MnO<sub>6</sub>V<sub>2</sub>Zr (R3, rhombohedral), substitutional nickel on the vanadium site (Ni<sub>V</sub>) (site 1 of 2), site fraction 1/8 by HSE06 -> computed maximum bandgap in the neighbourhood of the Fermi energy 1.727 eV, computed highest occupied to lowest unoccupied eigenvalue gap 0.000 eV, total magnetic moment per cell 5 μ_B, max. atomic spin moment m<sub>s</sub> 4.546 μ_B
AgBrCl (P2<sub>1</sub>/m, monoclinic) by r²SCAN+D3(BJ) -> unit-cell parameter a 6.733 Å, b-axis lattice constant 3.653 Å, unit-cell edge length c 6.954 Å, mass per unit volume 4.805 g/cm³, average nearest-neighbor distance ⟨d<sub>NN</sub>⟩ 2.514 Å, β angle of the conventional unit cell 115.6 degrees
Ba<sub>2</sub>GaPdRh (P4/nmm, tetragonal), neutral palladium-on-gallium antisite defect (Pd<sub>Ga</sub>), 30-atom supercell by HSE06 -> density of states N(E) averaged over approximately E<sub>F</sub> ± 0.4 eV 0.399 states/eV per atom
CuAu-ordered copper indium sulfide (P-4m2, tetragonal), substitutional molybdenum on the indium site (Mo<sub>In</sub>), site fraction 1/8 by PBEsol -> ΔE<sub>sub</sub> 1.69 eV
Ge<sub>2</sub>Ru<sub>2</sub>Yb (I4/mmm, tetragonal), (1 0 0) face, t<sub>film</sub> = 4.2 Å by HSE06 (remark: doubtful: it includes the strain energy of another functional's geometry) -> surface energy σ 1.93 J/m²
As<sub>5</sub>Ga<sub>2</sub>In<sub>3</sub> (C2, monoclinic) by HSE06 -> computed energy band gap 0.68 eV
Al<sub>3</sub>N<sub>2</sub>P (Cm, monoclinic), neutral nitrogen-site vacancy (V<sub>N</sub>) (site 1 of 4), 36-atom supercell by r²SCAN+D4 -> max. atomic spin moment m<sub>s</sub> 0.067 μ_B
Pt9CuSn2 (P4/mmm), Au substituting for Pt (site 4 of 4), 1 in 18 by r²SCAN -> unit-cell parameter a 3.984 Å, unit-cell edge length c 11.93 Å, average bond length at the dopant site (12 nearest neighbors) 2.819 Å, change in average atomic volume 0.660 %